| Compound | Symmetry | Functional | Result |
|---|---|---|---|
| monoclinic CuPd4Ta | C2/m, #12 | r²SCAN | position of the reflectivity dip 480 nm; reflectance at the dip minimum 53 % |
| monoclinic AlPt5 | C2/m, #12 | r²SCAN | spectral reflectance R(λ) at 450 nm 62 %; spectral reflectance R(λ) at 550 nm 66 %; spectral reflectance R(λ) at 633 nm 68 %; spectral reflectance R(λ) at 650 nm 69 % |